DFT results

Compound & Space group & System & Functional & Remark & Result & experiment \\
\hline
GeSc2Se2Te2 & Imm2 & (010) surface, 8.6 Å film & PET-OMat-S (machine-learned potential) & - & surface energy per unit area 0.22 J/m² & - \\
cubic Ru3Pt & Pm-3m & neutral Pt on the Ru site, 32-site supercell, μ_Pt at the Pt-rich limit & DFT-PBEsol & doubtful & formation enthalpy -0.06 eV & - \\
rhombohedral TaCu & R-3m & (10-10) slab, 4.8 Å slab & DFT-PBE & - & D(E) averaged from about 0.2 eV below to about 0.2 eV above E_F 0.880 states/eV per atom & - \\
tetragonal Zr2Si & I4/mcm & (101) slab, 10.3 Å slab & MACE-MPA-0 (machine-learned potential) & - & surface energy per unit area 1.89 J/m² & - \\
Hf2Zr2N3 & R3m & (11-20) surface, 8.1 Å film & DFT (r2SCAN) & - & D(E) averaged from about 0.2 eV below to about 0.2 eV above E_F 0.523 states/eV per atom & - \\
tetragonal ordered Ge2.5Si0.5N4 & I-4 & O dopant on a N site (next to 2 Ge and 1 Si), dopant: O, 12.5% & MS2 & - & theoretical maximum gap around the Fermi energy 1.042 eV; theoretical HOMO-LUMO energy gap ΔE_HL 0.000 eV & - \\
rhombohedral SbI3 & - & - & DFT (LDA) & - & theoretical minimum direct band gap 1.895 eV & band gap 2.3 eV \\
cubic FeRu & Fd-3m & (001) slab, 7.3 Å slab & optB88-vdW & not the ground state & electron work function 4.51 eV & - \\
trigonal InGa2Al3N6 & P3m1 & neutral missing Al atom (site 3 of 3), supercell size: 36 atoms & DFT-PBEsol & doubtful: the moment doesn't fit the electron count, so bands are partly filled on this k-mesh & total spin magnetic moment of the cell 2.362 Bohr magnetons; maximum site-projected spin moment 0.418 Bohr magnetons & - \\
orthorhombic CoBr2Cl & Cmcm & - & DFT (LDA) & doubtful: it includes the strain energy of another functional's geometry & CoCl3–CoBr3 mixing energy (P63/mcm endmembers as reference) -2.781 meV/atom & - \\
beta-Si3N4 & - & - & SCAN & - & theoretical bandgap 4.95 eV & Si3N4 (c (cubic), Fd-3m): band gap 4.8 eV \\
rhombohedral ordered Hf0.5Zr0.5C & R-3m & neutral Hf on the Zr site, 28-atom cell, μ_i = μ_i(pure element) & MACE-MPA-0 (machine-learned potential) & - & formation enthalpy -0.28 eV & - \\
rhombohedral PbSnSSe & R3m & Sb dopant on a Pb site, 1 out of 7 & PET-OMAD-S (machine-learned potential) & - & substitutional energy 0.94 eV & - \\
trigonal ordered GaTe0.75S0.25 & P3m1 & neutral S on the Te site (site 2 of 3), 32-atom cell, μ_i = μ_i(pure element) & vdW-DF2 & doubtful: it includes the strain energy of another functional's geometry & formation enthalpy -1.36 eV & - \\
orthorhombic TiNbO4 & Cmmm & (100) slab, 9.9 Å slab & DFT-PBE & doubtful: it includes the strain energy of another functional's geometry & surface energy per unit area 0.73 J/m² & - \\
orthorhombic CuS2 & Pnnm & (100) slab, 11.8 Å slab & DFT-PBEsol & - & electron work function 5.25 eV & - \\
graphite (C) & P63/mmc & sheet, 1 layer & r2SCAN+rVV10 & without LO-TO splitting & highest-frequency Γ mode without LO–TO splitting 1596 1/cm & - \\
tetragonal CuO & P4_2/mmc & (101) slab, 10.2 Å slab & PW91 & - & D(E) averaged from about 0.2 eV below to about 0.2 eV above E_F 0.609 states/eV per atom & - \\
monoclinic ordered Mg0.2Cd0.4Zn0.4Te0.1S0.9 & Cm & close dopant pair & DFT-PBE & doubtful: the cells may differ in a second way, such as a distortion that only some of them made, so their differences needn't come from the stated change & pair interaction energy (negative = attractive) -0.942 eV & - \\
L12 MgAg3 & Pm-3m & - & DFT-PBEsol & - & formation energy -0.17 eV per atom & - \\
monoclinic ordered GaTe0.5Se0.5 & Cm & free-standing 2D crystal, number of layers: 1 & DFT (LDA) & doubtful & VBM depth below vacuum 4.97 eV & - \\
tetragonal Cd2ZnSSe2 & I-4m2 & (100) slab, 8.4 Å slab & MACE-MPA-0 (machine-learned potential) & - & surface energy per unit area 0.29 J/m² & - \\
orthorhombic Hg2ZnTe3 & Imm2 & (010) slab, 13.3 Å slab & DFT (r2SCAN) & - & surface energy per unit area 0.16 J/m² & - \\
bcc Fe & Im-3m & neutral Fe vacancy, 32-atom cell & DFT (r2SCAN) & - & D(E) averaged from about 0.4 eV below to about 0.4 eV above E_F 0.753 states/eV per atom; spin polarization near the Fermi level -63.15 %; total spin magnetic moment of the cell 82.91 Bohr magnetons; maximum site-projected spin moment 2.884 Bohr magnetons & - \\
orthorhombic ordered NbW0.5Mo0.5S4 & Pmm2 & neutral Mo on the S site (site 4 of 4), supercell size: 24 atoms & r2SCAN+rVV10 & - & mean radial shift ⟨Δr⟩ of the defect's first neighbours (negative if inward) -0.035 Å; largest displacement magnitude among host-lattice atoms 0.169 Å & - \\
Ta3WMo2 & Amm2 & (010) surface, 9.6 Å film & DFT-PBEsol & - & theoretical bandgap 0.00 eV & - \\
orthorhombic MgZn2O3 & Imm2 & - & DFT-PBEsol & - & cell volume per atom 11.8 Å3/atom & - \\
tetragonal ordered ZrSi0.5Ge0.5O4 & I-4 & - & DFT (r2SCAN) & - & ZrGeO4–ZrSiO4 mixing energy (I41/a endmembers as reference) 5.735 meV/atom & - \\
monoclinic HfO2 & P21/c & (001) surface, 10.4 Å film & DFT (r2SCAN) & doubtful: it includes the strain energy of another functional's geometry & surface energy per unit area 1.75 J/m² & - \\
ordered GeTe0.5Se0.5 & - & free-standing 2D crystal & DFT-PBE & - & VBM depth below vacuum 4.34 eV & - \\
tetragonal ordered Sn0.0625Ge0.0625Si0.875 & P-42m & neutral missing Si atom (site 5 of 5), 32-atom cell, μ_i = μ_i(pure element) & DFT (LDA) & - & formation enthalpy 3.52 eV & - \\
MnCo2Ni & Pmm2 & (110) surface, 4.1 Å film & DFT-PBE & - & D(E) averaged from about 0.2 eV below to about 0.2 eV above E_F 1.234 states/eV per atom; spin polarization near the Fermi level -62.53 %; maximum site-projected spin moment 3.496 Bohr magnetons & - \\